Computed values

SiWSe₅ [#107]; r2SCAN (remark: doubtful: it includes the strain energy of another functional's geometry); formation energy from the elements 0.35 eV atom⁻¹
MoSi2-type Cr₂Al; optB88-vdW (remark: doubtful: it includes the strain energy of another functional's geometry); formation energy from the elements -0.13 eV atom⁻¹; vs lab value: formation enthalpy -32.7 kJ/mol (C11)
TiSn₃S₈ [#166]; r2SCAN; formation energy from the elements -0.70 eV atom⁻¹
SnMoS₄ [#187]; PET-MAD-S 1.6+D3(BJ) (machine-learned potential); formation energy from the elements -0.59 eV atom⁻¹
In7AlAs8 [P-42m]; PBE; formation energy from the elements -0.27 eV atom⁻¹
ordered LiBa₀.₅Sr₀.₅Cl₃ [#123]; PBE+D3 (remark: doubtful: it includes the strain energy of another functional's geometry); formation energy from the elements -2.33 eV atom⁻¹
cubic BiAlO₃, input structure in space group R3̄m; MACE-MPA-0 (machine-learned potential); formation energy from the elements -2.16 eV atom⁻¹
ordered In₀.₃₇₅Ga₀.₅Al₀.₁₂₅As [#6]; PET-OMat-S (machine-learned potential); formation energy from the elements -0.30 eV atom⁻¹
BaIn₂HfO₆ [#123]; PBEsol; formation energy from the elements -1.87 eV atom⁻¹
TaSiCSn [#25]; r2SCAN; formation energy from the elements 0.54 eV atom⁻¹
K₂CuFeH₆ [#123]; PBEsol; formation energy from the elements -0.07 eV atom⁻¹
LiBaGaF₆ [#163]; PBE; formation energy from the elements -3.16 eV atom⁻¹
MgPb₂S₂Se [#156]; PBEsol; formation energy from the elements -0.63 eV atom⁻¹
TaNiSi [F-43m]; LDA; formation energy from the elements -0.40 eV atom⁻¹
SiZr₂TiO₈ [#82]; r2SCAN (remark: doubtful: it includes the strain energy of another functional's geometry); formation energy from the elements -3.48 eV atom⁻¹
ordered PdIrGe₀.₅Si₁.₅ [#6]; vdW-DF-cx (remark: doubtful: it includes the strain energy of another functional's geometry); formation energy from the elements -0.58 eV atom⁻¹